First-principles data

Task: estimate the r²SCAN result for Al2RhRu (P4/mmm).
Answer: total magnetic moment per atom 0.00 μB/atom

Q: What does r²SCAN give for Zr6Si (Fmmm)?
A: The mass per unit volume is 6.25 g/cm^3, the energy above the convex hull of competing phases is 32 meV per atom and the density of states at the Fermi energy is 0.58 per eV per atom.

Task: estimate the r²SCAN result for Sn3Au2Mn (P3m1).
Answer: volume 24.5 Å^3/atom

Task: estimate the r²SCAN+rVV10 result for AlMgCuTe3 (P222_1).
Answer: volume 29.0 Å^3/atom

Task: estimate the r²SCAN+rVV10 result for Sc2SnSiSe6 (P-1).
Answer: formation energy from the elements -1.22 eV/atom

Task: estimate the r²SCAN result for Ti3Ta3Mn6Ge5Si (Pm).
Answer: total magnetic moment per atom 0.90 μB/atom

Task: estimate the PBEsol+DMFT at 600 K, paramagnetic result for α-Ni2SiO4.
Answer: largest single-axis instantaneous local moment from dynamical mean-field theory 1.92 μ_B, maximum persistent local moment μ_loc (one Cartesian component, paramagnetic DMFT) 1.90 μ_B and theoretical energy gap of the paramagnetic state from dynamical mean-field theory 5.2 eV

Task: estimate the r²SCAN+U result for CuBa2SbO6 (Fm-3m).
Answer: net magnetization per magnetic atom after relaxation of the spin directions 0.00 μ_B

Task: estimate the r²SCAN+rVV10 result for SnBiGeO5 (C2/c).
Answer: formation energy from the elements -1.67 eV/atom

Q: What does r²SCAN give for Sr3CoNbN4 (Pnna)?
A: The theoretical smallest valence-to-conduction band separation at the same k-point is 1.66 eV.

Task: estimate the r²SCAN result for Ir6SrBaNaKGe6 (Pmm2).
Answer: mass per unit volume 9.24 g/cm^3, energy above the convex hull of competing phases 23 meV per atom, atomization energy per atom 5.06 eV/atom and density of states at the Fermi energy 0.27 per eV per atom

Q: What does r²SCAN+rVV10 give for Th5CdTe4 (P4/mmm)?
A: The bulk elastic modulus is 85 GPa.

Task: estimate the r²SCAN+U result for Ni2In2O5 (C2/c).
Answer: formation energy from the elements -1.55 eV/atom

Q: What does GGA-PBEsol give for Mn3Nb3GeSiB (P-6)?
A: The total magnetic moment per atom is 0.02 μB/atom.

Q: What does r²SCAN+U give for VCu4O4 (P2_1/m)?
A: The total magnetic moment per atom is 0.00 μB/atom.

Task: estimate the r²SCAN result for the PdCo (021) surface (Cmcm).
Answer: surface formation energy 1.88 J/m2